crystal; space group; system; method; remark; theoretical E_g [eV]; expt.
TiVCrMn; P4mm; (110) surface, 4.1 Å film; HSE06; -; 0.00; -
Pb3SSeTe; C2/m; -; HISS; -; 0.86; -
Ag3MnF7; Cm; -; HSE03; -; 2.22; -
LaAg2Zn2; -; (100)-cut slab, thickness ≈ 8 Å, indices referred to the ordered cell, Hg substituted for the outermost Ag; PBEsol; -; 0.00; -
HfCuGeSi; P4/nmm; -; HSE06; -; 0.00; -
Ag2GeTe3 (1 1 0); Cmc2_1; thickness t = 13.2 Å; HISS; -; 1.47; bulk Ag2GeTe3 (phase not stated): band gap = 0.25 eV (electrical)
MgAg2SiSSe3; Cm; -; N12-SX; -; 2.00; -
SrPdSb; P-6m2; -; PBEsol; -; 0.00; -
ordered In0.5Al0.5Se; I4/mcm; -; HSE12; -; 0.00; -
Ag2CuAl4; Cm; -; PBEsol; -; 0.00; -
LaPd2Sn2 (1 0 0); C2/m; thickness t = 8.4 Å; HSE06; -; 0.00; -
YbFeGe (0 1 0); C2/m; thickness t = 4.1 Å; PBEsol+SOC; 4f levels left out; 0.00; -
Cu2ZrS3; P21/m; sheet, 2 layers; HSE06+D3; doubtful: the cells may differ in a second way, such as a distortion that only some of them made, so their differences needn't come from the stated change; 1.46; -
MgNi5; -; (010) film, about 11 Å thick, with Au for the outermost Ni; PBEsol+DMFT; -; 0.00; -
CaMg5As4 (11-20); P-3m1; thickness t = 6.4 Å; HISS; -; 1.51; -
AuCrTe2; R-3m; (10-10) surface, 10.3 Å film; HSE06; -; 0.00; -